According to r2SCAN, with independent particles, tetragonal diiron boride has a film extinction coefficient at 248 nm of 2.11 and a refractive index n of the film at 248 nm of 1.93.